| Crystal | Symmetry | Case | Functional | Remark | Result |
|---|---|---|---|---|---|
| gas-phase reaction AlH2I → AlH + HI | - | - | rev-vdW-DF2//ωB97M-V | the same calculation in ωB97M-V missed its lab check on main-group barriers; the saddle lies below the separated products | ΔH‡(298 K), single step 207.2 kJ/mol |
| gaseous SiH2(py)⁻ | - | doublet, anion of: dihydrido(pyridine)silicon | ωB97X-D3(BJ) | - | ZPE correction 2.797 eV |
| clean (2×2)-reconstructed GaAs(111)B surface | - | reaction AsH3(g) → AsH2* + H* (dissociative adsorption) at two atoms of one trimer (bare As and bare As), lateral cell area of 1.66 nm² | r2SCAN+rVV10 | not checked against measurements | pre-reaction adsorption energy, negative when bound -0.25 eV; energy change on going from the separated reactants to the product -0.21 eV |
| a-WO3 with 4.1 OH/nm² (W native oxide model) | - | reaction O-H* + Ru(EtCp)2 → O-Ru(EtCp)* + EtCpH (Ru(EtCp)2 = bis(ethylcyclopentadienyl)ruthenium) at a full inhibitor layer of (dimethylamino)trimethylsilane (bound by SiMe3(NMe2) + H* → SiC3H9* + C2H7N; 2.7 per nm²), less one molecule per cell,, surface cell area 1.46 nm², p = 10 Pa | transition-state theory on optB88-vdW//r2SCAN+rVV10 | not checked against measurements; no saddle was found; one patch of a glass that a learned potential made; the products lie above the transition state; with estimated vibrations | log10 of the net rate per site in s⁻¹ at 150 °C, ignoring competing reactions -20.9; log10 of the net rate per site in s⁻¹ at 250 °C, ignoring competing reactions -17.2; log10 of the net rate per site in s⁻¹ at 350 °C, ignoring competing reactions -14.7 |
| amorphous In-Zn oxide (In:Zn = 1:3) | - | Zn atom (neighbours O at 1.91, 1.92 and 2.00 Å; nearest metal Zn at 3.00 Å; 2.01 Å from the defect) at an O vacancy (charge +1; the missing O was bonded to 1 In and 3 Zn; nearest metals Zn at 1.9 Å, Zn at 2.0 Å, Zn at 2.4 Å, In at 2.6 Å and Zn at 3.1 Å) | HSE06 on r2SCAN geometries | not checked against measurements; a learned potential made the glass; it may ionize in a larger cell; the isotropic part lacks core polarization; this form is never the stable one in HSE06 | ⁶⁷Zn isotropic hyperfine parameter A_iso 145 MHz; smallest-magnitude principal value of the ⁶⁷Zn hyperfine tensor 137 MHz; ⁶⁷Zn hyperfine principal value (intermediate in magnitude) 139 MHz; ⁶⁷Zn HFC tensor principal value of greatest magnitude 159 MHz |
| antipolar orthorhombic (Pbca) HfO2 with Nd on 12.5% of the cation sites and compensating vacancies on 3.12% of the O sites | - | stress-free, one quasi-random Hf28Nd4O62 cell | r²SCAN | not checked against measurements; the polar phase is strongly distorted | ΔE vs. Pca2_1 -4.0 meV per formula unit |
| Ag | Fm-3m, No. 225 | free-standing [100] nanowire (d = 0.46 nm), 4 atoms per period | RPBE on rescaled r2SCAN geometries | not checked against measurements | energy ΔE above the bulk crystalline phase (T = 0 K) 0.785 eV atom⁻¹; (E − E_bulk)/A at 0 K (A the nominal surface area) 0.80 J/m^2 |
| zinc-blende GeSi | F-43m | Sb on Ge's site, ordered model, charge +1, no free-carrier scattering, 1e20 defects/cm³ | r2SCAN + T-matrix and Boltzmann transport | this method missed its lab check on dopants that give free carriers; the real, disordered material conducts heat much less well | reduction in lattice thermal conductivity at 300 K 41 %; defect-induced thermal resistivity at 300 K 5.5 m K/kW |
| clean C54-TiSi2(001) | - | reaction HfCp(NMe2)3 → Hf(C5H5)(NMe2)2* + NMe2* (HfCp(NMe2)3 = (cyclopentadienyl)tris(dimethylamido)hafnium), slab cell with a surface area of 1.57 nm² | optB88-vdW//r2SCAN+rVV10 | not checked against measurements; other bonds change too; the slab has a lower form | reaction energy from the separated reactants to the adsorbed products -2.53 eV |
| Si3Ge:N (P-4m2, 12.5% of Ge sites, [N] = 1.5×10²¹ cm⁻³) | - | ordered alloy, periodic array of neutral dopants, at the undoped r2SCAN lattice, site symmetry m, no spin-orbit coupling | TASK on r2SCAN geometries | not checked against measurements; another form is close in energy, and other methods may prefer it; other states lie between the host-like edges | theoretical gap between occupied and unoccupied bands of the doped supercell at the sampled k-points 0.385 eV |
| gaseous Re(OH)4⁻ | - | triplet, anion of: tetrahydroxorhenium | ωB97X-D3(BJ) | a ground state's spin is unsure | Hirshfeld charge of the rhenium atom 0.17 e; lowest net charge (Hirshfeld) on an individual hydroxido ligand -0.33 e; max q_Hirshfeld(OH ligand) -0.25 e; Hirshfeld ρs(Re) 1.65; lowest Hirshfeld spin on a single OH ligand 0.04; highest hydroxo-ligand spin population (Hirshfeld) 0.13 |
| gaseous Al(OSiH3) | - | name: (siloxo)aluminium | ωB97M-V without VV10//ωB97X-D3(BJ) | - | electric dipole moment 0.66 D |